DFT results

An In atom (neighbours O at 2.18, 2.20, 2.21, 2.26 and 2.47 Å; H at 1.78 Å; nearest metal Zn at 3.24 Å; 1.78 Å from the defect) at an O vacancy holding two H (charge 0; as two H on metals; the missing O was bonded to 1 In, 1 Ga and 1 Zn; nearest metals Zn at 2.1 Å, Ga at 2.2 Å, In at 2.6 Å, Ga at 2.8 Å and Zn at 3.1 Å) in amorphous 1:4:1 indium-gallium-zinc oxide was studied in r2SCAN (remark: such values missed their lab check, which had only other elements; a learned potential made the glass), where its quadrupole coupling C_Q of ¹¹⁵In equals -322 MHz and its field-gradient asymmetry η equals 0.50. Within PBEsol at r2SCAN's lattice, interstitial oxygen complexed with a substitutional silicon impurity at the gallium site in β-Ga2O3 (charge -1, at a 4-fold site of Ga, C1 symmetry, local vibrational mode: the highest of 3) (remark: its lab check passed, but had no case like this; the structure may be metastable in r2SCAN) is found to have a harmonic wavenumber of 903 cm-1. Within TASK on r2SCAN+rVV10 geometries, 2H-MoTe2 (P63/mmc) with Sb on 6.25% of the Te sites (1.6×10²¹ cm⁻³) (bulk layered crystal, periodic array of neutral dopants, at the undoped r2SCAN+rVV10 lattice, no spin-orbit coupling) (remark: the same calculation in HSE06 missed its lab check) is found to have an optical effective mass along c (undoped host with as many holes in rigid bands) of 2.56 m_e and an optical effective mass perpendicular to c (undoped host with as many holes in rigid bands) of 1.01 m_e. Within RPBE on rescaled r2SCAN geometries, the bound C–vacancy pair, with the vacancy on the Si site, in Mo3Si (space group Pm-3n) (C at a site neighboring 6 Mo) (remark: not checked against measurements) is found to have a binding energy of interstitial C to the vacancy (positive if they attract, without zero-point energy) of 2.43 eV and a binding energy of interstitial C to the vacancy (positive if they attract, with zero-point energy from r2SCAN) of 2.49 eV. Within r2SCAN+rVV10, isolated Ca atom on substrate-free 1T-PtS2 single layer with a cross-layer S vacancy pair on nearest-neighbour top and bottom sites (initial adsorption site, periodic layer of 46 atoms per supercell) is found to have a highest filled level relative to the vacuum (on the atom's side) of -5.19 eV and a lowest empty level relative to the vacuum (on the atom's side) of -4.52 eV. Ag on Ga's site in CuAu-I ordered InGaAs2 (space group P-4m2) (net spin 0 μB at charge 0 and 1 μB at charge -1) was studied in DD-r2SCAN + one-dimensional multiphonon theory with HSE06 coupling (remark: the spin is unsure; other routes probably dominate; depends on where the coupling is taken; such values missed their lab check badly, and real capture can be far faster), where its direct multiphonon capture cross-section at 300 K (hole capture at charge -1) equals 2.2e-17 cm². Ga impurity in NbC (space group Fm-3m) (chemical potentials bounded by the elemental phases or spontaneous vacancy formation, competing compounds not considered) was studied in r2SCAN (remark: this method missed its lab check; this route is in doubt), where its equilibrium activation energy of diffusion by Nb vacancies, from its most stable site (Nb-rich) equals 7.30 eV, its equilibrium activation energy of diffusion by C vacancies, from its most stable site (Nb-rich) equals 3.72 eV, its equilibrium activation energy of diffusion by Nb vacancies, from its most stable site (C-rich) equals 7.24 eV and its equilibrium activation energy of diffusion by C vacancies, from its most stable site (C-rich) equals 3.90 eV. the gas-phase protolysis Ta(N(CH3)2)5 + HCOOH → Ta(N(CH3)2)4(HCOO) + HN(CH3)2 was studied in collision theory for hard spheres 5 Å across (remark: not checked against measurements; no saddle was found, and the real rate may be far lower), where its log10 of an upper bound on the rate constant in cm³ molecule⁻¹ s⁻¹ (100 °C, high-pressure limit) equals -9.5, its log10 of an upper bound on the rate constant in cm³ molecule⁻¹ s⁻¹ (200 °C, high-pressure limit) equals -9.4, its log10 of an upper bound on the rate constant in cm³ molecule⁻¹ s⁻¹ (300 °C, high-pressure limit) equals -9.4 and its log10 of an upper bound on the rate constant in cm³ molecule⁻¹ s⁻¹ (400 °C, high-pressure limit) equals -9.3.